Computed values

compound & symmetry & functional & result \\
\hline
Sr2Au3Bi & Fmmm & r²SCAN & electrons per atom (filled shells, Au 5d) 9.8; band centre from the Fermi level (filled shells, Au 5d) -4.43 eV; electrons per atom (filled shells, Bi 6s) 1.9; band centre from the Fermi level (filled shells, Bi 6s) -11.14 eV; electrons per atom (filled shells, Bi 6p) 4.3; band centre from the Fermi level (filled shells, Bi 6p) -2.45 eV \\
NbV₂C₂ & No. 166 & r²SCAN & energy of formation -0.57 eV per atom \\
MnVO₄ & No. 8 & r2SCAN+U shifted to the HSE06 gap & refractive index at 589 nm (perpendicular to the bc plane) 2.67; refractive index at 589 nm (along b) 3.13; refractive index at 589 nm (along c) 3.38 \\
ordered Ni₃Sn₀.₅Ge₀.₅ & No. 187 & r²SCAN & absorption of a small sphere in water (400 to 700 nm) 23 μm²/μm³; absorption of a small sphere in water (700 to 1350 nm) 4.2 μm²/μm³ \\